Simulation summary

1. YHfPt2 (space group #123): PBEsol (remark: doubtful) DOS near EF (about ±0.2 eV) 0.773 states/eV per atom
2. KHfS2 (space group R-3m): PET-OMAD-S (machine-learned potential) G_Hill 37.06 GPa, VRH-averaged elastic modulus E 93.10 GPa, second-order elastic constant C11 119.4 GPa, second-order elastic constant C12 34.46 GPa, second-order elastic constant C13 40.39 GPa, second-order elastic constant C33 103.4 GPa
3. CH4N2Se (space group #113), +3% biaxial strain in the (001) plane: HSE06+D3 (remark: doubtful) electron effective mass 1.88 mₑ
4. Pb2Zn2SSe3 (space group R3m): PBEsol ΔHf -0.45 eV per atom
5. RhCo3 (space group #187): PBEsol ΔHf 0.06 eV per atom
6. SrPtCu4 (space group #187): PET-OMat-S (machine-learned potential) G_Hill 39.50 GPa, VRH-averaged elastic modulus E 104.4 GPa, second-order elastic constant C11 133.4 GPa, second-order elastic constant C12 70.13 GPa, second-order elastic constant C13 74.45 GPa, second-order elastic constant C33 187.1 GPa
7. GaAl7Sb2As6 (space group Pm): LAK reciprocal of the direction-averaged inverse hole effective mass 0.255 mₑ
8. Ta4RuAu (space group P4/mmm): PET-OMat-S (machine-learned potential) (remark: doubtful: it relaxed to a cell whose proportions differ from the given one's by over 8%) lowest q = 0 optical phonon frequency ν_opt (minus sign if imaginary) 38.29 1/cm
9. Ta3VIr2 (space group #42): r²SCAN DOS near EF (about ±0.2 eV) 0.872 states/eV per atom
10. Ag2MnWO6 (space group #146): PBEsol ΔHf -1.41 eV per atom
11. Pt3Ni2CuAl6 (space group #65): PBEsol atomic volume 13.3 Å³ per atom
12. ZrCr2MnO8 (space group #8), on the lattice of TiCr2MnO8: HSE06 theoretical Eg 1.60 eV
13. Fe2Pt5Zn (space group #139), spins alternating (110) planes: HSE06 DOS near EF (about ±0.4 eV) 0.430 states/eV per atom, maximum atom-resolved spin moment 3.713 Bohr magnetons
14. Cd2Pb2Se3Te (space group #156): TASK reciprocal of the direction-averaged inverse hole effective mass 0.417 mₑ, median of the optical transition energies 5.362 eV
15. Sr3Sc2HfO9 (space group #164): r²SCAN atomic volume 13.9 Å³ per atom
16. C8H2Cl4O4 (space group #12), at 4.5 GPa: LDA (remark: doubtful) electron effective mass 2.14 mₑ
17. Co5Ni4 (space group #139), +1.5% shear strain between [001] and [110]: PET-OMat-S (machine-learned potential) strain-induced change in total energy 1.037 meV/atom, σ_shear 2.064 GPa
18. Pt2Se3 (space group Cmcm): LDA DOS near EF (about ±0.2 eV) 0.285 states/eV per atom
19. NbSn2 (space group #70), at 3 GPa: r²SCAN DOS near EF (about ±0.4 eV) 0.484 states/eV per atom
20. Ti4InAs3 (space group #194), +2% biaxial strain in the (11-20) plane: r²SCAN out-of-plane strain ε⊥ for the (11-20) orientation -1.703 %
21. Ag8Ga (space group #139): r²SCAN atomic volume 17.1 Å³ per atom
22. CaBi2ZrO6 (space group #187): Hartree-Fock theoretical direct band gap 8.028 eV
23. Ru2Hf2C3 (space group C2/m), +0.75% uniaxial strain along [001]: PBEsol atomic volume 12.3 Å³ per atom
24. Ni3Bi (space group #139): PET-OMat-S (machine-learned potential) ΔHf 0.18 eV per atom